Calculated properties

CdYSbTe in P3m1 (temperature: 900, bands: hse06, carriers: holes, doping: 19) was studied in perturbation theory (r2SCAN), where its ε∞ used in AMSET equals 11.3.

Within HSE06 with spin-orbit coupling where it matters, averaged at 300 K, over all directions, W2As4Te3Se in Pm (carriers: holes) is found to have an average hole effective mass (HSE06) of 0.80 m_e.

BeGeP2 in P-4m2 was studied in r2SCAN meta-GGA, where its ρ_calc equals 3.41 g cm⁻³, its decomposition energy (negative if stable) equals -38 meV per atom and its cohesion energy equals 3.95 eV per atom.

TiNiCa2O5 in P2_1/m was studied in r2SCAN+rVV10, where its magnetization M equals 0.00 μB/atom.

Within HSE06 hybrid DFT, Mo9AgTl2NaSe11 in Cc is found to have a volume per atom of 22.4 Å^3/atom.

Within r2SCAN+U, Al4FeLiO8 in F-43m is found to have a bulk elastic modulus of 191 GPa.

Within DFT (PBEsol), a (1 1 1) slab of NiScC2 in Amm2 (no spin) is found to have an E_surf of 1.70 J/m².

Within r2SCAN meta-GGA, AlIn3LiGeSb3 in Cm is found to have a volume per atom of 29.1 Å^3/atom.